Calculated properties

* N at the coincidence interface of Cu(111) with Mo(110), one solute atom per 1.11 nm², matched at 10:8 surface cells, rotated by 5.3°, Mo strained by 0.3% and -1.7%: RPBE (remark: the same calculation in r2SCAN missed its lab check; an idealized interface, with no sites tried inside the Mo; the conductor would break within itself first) ΔW_sep per solute atom (Rice-Wang), solute on the Cu fracture surface, negative for embrittlement 1.90 eV
* Ge at the Σ19 (116)[1-10] symmetric tilt grain boundary in bcc Mo, one solute atom per 0.61 nm²: r2SCAN meta-GGA (remark: only its sign was checked against measurements) Rice-Wang change in cleavage work per impurity atom (negative when embrittling), impurity at its minimum-energy site on either cleaved surface -0.89 eV, change in work of separation per area, solute in the most favourable surface site on either side of the fracture -0.23 J/m2
* Mn in place of an interfacial Ru atom in the RuAl(110)/Ti(0001) coincidence cell, one solute atom per 1.26 nm², matched at 10:18 surface cells, rotated by 5.3°, Ti strained by -2.2% and -4.2%: RPBE (remark: the same calculation in r2SCAN missed its lab check; an idealized interface, with no sites tried inside the Ti; the conductor would break within itself first) free-surface minus interface segregation energy per solute atom (Rice-Wang, negative = embrittling), with the solute on the RuAl fracture surface -0.49 eV
* Cl segregated at the Σ5 (310)[001] symmetric tilt grain boundary in bcc W, one solute atom per 0.79 nm²: DFT (PBEsol) (remark: only its sign in r2SCAN was checked against measurements) Rice-Wang change in cleavage work per impurity atom (negative when embrittling), impurity at its minimum-energy site on either cleaved surface -5.02 eV
* Se at the Cu(111)/TiN(111) coincidence interface with N-terminated TiN, one solute atom per 0.66 nm², matched at 4:3 surface cells, rotated by 30°, TiN strained by -2.4% and -2.4%: RPBE (remark: the same calculation in r2SCAN missed its lab check; an idealized interface, with no sites tried inside the TiN) free-surface minus interface segregation energy per solute atom (Rice-Wang, negative = embrittling), with the solute on the TiN fracture surface -0.17 eV
* Al_Si at the Σ3 (111)[1-10] STGB in fluorite-structured NiSi2, one solute atom per 0.88 nm²: r2SCAN meta-GGA (remark: not checked against measurements) Rice-Wang change in cleavage work per impurity atom (negative when embrittling), impurity at its minimum-energy site on either cleaved surface -0.58 eV, change in work of separation per area, solute in the most favourable surface site on either side of the fracture -0.11 J/m2, solute segregation energy to the free surface of NiSi2, substitutional bulk reference, most favourable site on either fracture surface (negative favours segregation) -0.01 eV
* O at the coincidence interface of Ir(111) with N-terminated TiN(111), one solute atom per 1.02 nm², matched at 16:13 surface cells, rotated by 13.9°, TiN strained by 0.8% and 0.8%: r2SCAN meta-GGA (remark: this method missed its lab check; an idealized interface, with no sites tried inside the TiN) free-surface minus interface segregation energy per solute atom (Rice-Wang, negative = embrittling), with the solute on the TiN fracture surface -0.17 eV, change in Griffith work of interfacial separation due to the solute, per unit area, solute on the TiN free surface after cleavage -0.03 J/m2
* Ge at the Σ11 (113)[1-10] symmetric tilt grain boundary of fcc Rh, one solute atom per 0.84 nm²: DFT (PBEsol) (remark: only its sign in r2SCAN was checked against measurements) Rice-Wang change in cleavage work per impurity atom (negative when embrittling), impurity left in place on cleavage -1.03 eV
* interstitial C at the coincidence interface of Al-terminated θ-CuAl2(001) with TiN(001), one solute atom per 0.72 nm², matched at 1:4 surface cells, rotated by 0°, TiN strained by 0.3% and 0.3%: DFT (PBEsol) (remark: the same calculation in r2SCAN missed its lab check; an idealized interface, with no sites tried inside the TiN) free-surface minus interface segregation energy per solute atom (Rice-Wang, negative = embrittling), with the solute on the TiN fracture surface 1.02 eV
* substitution of Si by Ta at the coincidence interface formed by the Si-terminated (111) surface of CoSi2 and the (0001) surface of β-Si3N4, one solute atom per 0.49 nm², matched at 4:1 surface cells, rotated by 0°, Si3N4 strained by -1.2% and -1.2%: RPBE (remark: the same calculation in r2SCAN missed its lab check; an idealized interface, with no sites tried inside the Si3N4; depends on the coverage, as the cell is narrow; the fracture surfaces are metastable; holds only for this coverage, as the guest rebuilds the face; includes a transfer of charge that parted faces wouldn't have) free-surface minus interface segregation energy per solute atom (Rice-Wang, negative = embrittling), with the solute on the Si3N4 fracture surface 0.33 eV
* Zn occupying Al sites at the (211) twin boundary of θ-CuAl2, one solute atom per 0.74 nm²: DFT (PBEsol) (remark: not checked against measurements) Rice-Wang change in cleavage work per impurity atom (negative when embrittling), impurity at its minimum-energy site on either cleaved surface -0.18 eV
* Cu at the coincidence interface of Rh(111) with TiN(001), one solute atom per 1.00 nm², matched at 16:11 surface cells, rotated by 4.3°, TiN strained by 2.4% and -0.8%: DFT (PBEsol) (remark: the same calculation in r2SCAN missed its lab check; an idealized interface, with no sites tried inside the TiN) ΔW_sep per solute atom (Rice-Wang), solute on the Rh fracture surface, negative for embrittlement -0.16 eV
* Ar solute at the Σ5(310)[001] STGB in fcc Cu, one solute atom per 0.81 nm²: DFT (PBEsol) (remark: only its sign in r2SCAN was checked against measurements) Rice-Wang change in cleavage work per impurity atom (negative when embrittling), impurity left in place on cleavage -3.63 eV
* Zn on a Ni site at the Σ9 (221)[1-10] symmetric tilt grain boundary of CsCl-structured NiAl, one solute atom per 0.74 nm²: DFT (PBEsol) (remark: not checked against measurements; the cut leaves faces that lie above the crystal's plain ones) Rice-Wang change in cleavage work per impurity atom (negative when embrittling), impurity left in place on cleavage -0.88 eV
* Ni substituting for W at the coincidence interface of tetragonal WSi2(110) with Ti-terminated TiN(111), one solute atom per 0.71 nm², matched at 4:9 surface cells, rotated by 0.2°, TiN strained by 1.2% and 0.4%: DFT (PBEsol) (remark: the same calculation in r2SCAN missed its lab check; an idealized interface, with no sites tried inside the TiN; the conductor would break within itself first) free-surface minus interface segregation energy per solute atom (Rice-Wang, negative = embrittling), with the solute on the WSi2 fracture surface -0.67 eV
* ruthenium substituting for cobalt at the B20 CoSi(001)–O-terminated α-quartz SiO2(0001) coincidence interface, one solute atom per 1.54 nm², matched at 8:7 surface cells, rotated by 0°, SiO2 strained by 2.9% and 1.8%: r2SCAN meta-GGA (remark: this method missed its lab check; an idealized interface, with no sites tried inside the SiO2; the partner has distorted; r2SCAN probably overstates its magnetism; the host has moments that may be an artifact; the interface was relaxed in a higher electronic state; the conductor would break within itself first; the fracture surfaces are metastable; the bare oxygen-rich face may have a lower form) free-surface minus interface segregation energy per solute atom (Rice-Wang, negative = embrittling), with the solute on the CoSi fracture surface -0.12 eV, change in Griffith work of interfacial separation due to the solute, per unit area, solute on the CoSi free surface after cleavage -0.01 J/m2
* Ti substituting for Ni at the coincidence interface of NiAl(110) with two sheets of graphene, one solute atom per 1.04 nm², matched at 9:20 surface cells, rotated by 30°, graphene strained by 0.8% and -1.2%: rev-vdW-DF2 (remark: the same calculation in r2SCAN missed its lab check; an idealized interface, with no sites tried inside the graphene) Rice-Wang strengthening potency per solute atom for solute remaining on graphene after fracture (negative for an embrittler) 4.08 eV
* Nb solute at the Σ5(210)[001] STGB in fcc Ir, one solute atom per 0.83 nm²: r2SCAN meta-GGA (remark: only its sign was checked against measurements; the fracture surfaces are metastable) Rice-Wang change in cleavage work per impurity atom (negative when embrittling), impurity at its minimum-energy site on either cleaved surface -0.10 eV, change in work of separation per area, solute in the most favourable surface site on either side of the fracture -0.02 J/m2
* Ni substituting for Si at the Σ5 (310)[001] symmetric tilt grain boundary in fluorite CoSi2, one solute atom per 0.89 nm²: DFT (PBEsol) (remark: not checked against measurements; the fracture surfaces are metastable) Rice-Wang change in cleavage work per impurity atom (negative when embrittling), impurity left in place on cleavage -0.08 eV
* Mn at the coincidence-site interface formed by Mo(110) and wurtzite-type AlN(000-1) with N termination, one solute atom per 0.84 nm², matched at 6:5 surface cells, rotated by 19.5°, AlN strained by 1.4% and -0.6%: RPBE (remark: the same calculation in r2SCAN missed its lab check; an idealized interface, with no sites tried inside the AlN; includes a transfer of charge that parted faces wouldn't have) free-surface minus interface segregation energy per solute atom (Rice-Wang, negative = embrittling), with the solute on the AlN fracture surface -2.07 eV
* W substituting for Al at the coincidence interface of Al3Sc(111) with two sheets of graphene, one solute atom per 0.87 nm², matched at 3:16 surface cells, rotated by 30°, graphene strained by 1.8% and 1.8%: RPBE+D4 (remark: the same calculation in r2SCAN missed its lab check; an idealized interface, with no sites tried inside the graphene) free-surface minus interface segregation energy per solute atom (Rice-Wang, negative = embrittling), with the solute on the Al3Sc fracture surface 0.01 eV
* Pt at the Cu(111)/TaN(0001) coincidence interface with Ta-terminated WC-type TaN, one solute atom per 0.66 nm², matched at 4:3 surface cells, rotated by 30°, TaN strained by -0.6% and -0.6%: RPBE (remark: the same calculation in r2SCAN missed its lab check; an idealized interface, with no sites tried inside the TaN; the conductor would break within itself first) free-surface minus interface segregation energy per solute atom (Rice-Wang, negative = embrittling), with the solute on the TaN fracture surface -0.79 eV
* interstitial B in the coincidence interface between Ta-terminated WC-type TaN(0001) and Si-terminated NiSi2(111), one solute atom per 0.88 nm², matched at 7:12 surface cells, rotated by 10.9°, TaN strained by -1% and -1%: r2SCAN meta-GGA (remark: this method missed its lab check; an idealized interface, with no sites tried inside the TaN; the fracture surfaces are metastable; the host has moments that may be an artifact; the conductor would break within itself first; a host atom has crossed to the other face) free-surface minus interface segregation energy per solute atom (Rice-Wang, negative = embrittling), with the solute on the NiSi2 fracture surface 0.18 eV, change in Griffith work of interfacial separation due to the solute, per unit area, solute on the NiSi2 free surface after cleavage 0.03 J/m2
* Ta(O) Σ3 (112)/[1-10] symmetric tilt grain boundary, bcc Ta host with O at the boundary, one solute atom per 0.80 nm²: RPBE (remark: only its sign in r2SCAN was checked against measurements) Rice-Wang change in cleavage work per impurity atom (negative when embrittling), impurity at its minimum-energy site on either cleaved surface -1.24 eV
* Si at the Σ11 (332)[1-10] symmetric tilt grain boundary in fcc Al, one solute atom per 1.12 nm²: DFT (PBEsol) (remark: only its sign in r2SCAN was checked against measurements) Rice-Wang change in cleavage work per impurity atom (negative when embrittling), impurity left in place on cleavage 0.08 eV
* P at the Mo(110)/TaN(0001) coincidence interface with N-terminated WC-type TaN, one solute atom per 1.05 nm², matched at 15:14 surface cells, rotated by 0.4°, TaN strained by 1.4% and -0.7%: DFT (PBEsol) (remark: the same calculation in r2SCAN missed its lab check; an idealized interface, with no sites tried inside the TaN; the fracture surfaces are metastable) free-surface minus interface segregation energy per solute atom (Rice-Wang, negative = embrittling), with the solute on the TaN fracture surface -0.91 eV
* Sn at the Ru(0001)/TiN(111) coincidence interface with Ti-terminated TiN, one solute atom per 1.01 nm², matched at 16:13 surface cells, rotated by 13.9°, TiN strained by 0.3% and 0.3%: RPBE (remark: the same calculation in r2SCAN missed its lab check; an idealized interface, with no sites tried inside the TiN; the conductor would break within itself first) free-surface minus interface segregation energy per solute atom (Rice-Wang, negative = embrittling), with the solute on the TiN fracture surface -1.06 eV
* O substituting for N at the Σ3 (111)[1-10] symmetric tilt grain boundary in rock-salt TiN, one solute atom per 0.70 nm²: DFT (PBEsol) (remark: not checked against measurements; the fracture surfaces are metastable) Rice-Wang change in cleavage work per impurity atom (negative when embrittling), impurity at its minimum-energy site on either cleaved surface -2.37 eV
* Al substitution for Si at the Si-terminated CoSi2(111) ∥ bilayer graphene CSL interface, one solute atom per 1.10 nm², matched at 3:7 surface cells, rotated by 10.9°, graphene strained by 0.1% and 0.1%: r²SCAN+rVV10 (remark: the same calculation in r2SCAN missed its lab check; an idealized interface, with no sites tried inside the graphene) free-surface minus interface segregation energy per solute atom (Rice-Wang, negative = embrittling), with the solute on the CoSi2 fracture surface 0.00 eV, change in Griffith work of interfacial separation due to the solute, per unit area, solute on the CoSi2 free surface after cleavage 0.00 J/m2
* Mg at the Ir(111)‖3C-SiC(111) coincidence interface, SiC being Si-terminated, one solute atom per 0.77 nm², matched at 4:3 surface cells, rotated by 30°, SiC strained by 1.9% and 1.9%: RPBE (remark: the same calculation in r2SCAN missed its lab check; an idealized interface, with no sites tried inside the SiC; the conductor would break within itself first; includes a transfer of charge that parted faces wouldn't have) free-surface minus interface segregation energy per solute atom (Rice-Wang, negative = embrittling), with the solute on the SiC fracture surface 0.08 eV
* C at the W(001)/TiN(001) coincidence interface, one solute atom per 0.80 nm², matched at 8:9 surface cells, rotated by 45°, TiN strained by -0.2% and -0.2%: DFT (PBEsol) (remark: the same calculation in r2SCAN missed its lab check; an idealized interface, with no sites tried inside the TiN) ΔW_sep per solute atom (Rice-Wang), solute on the W fracture surface, negative for embrittlement -1.09 eV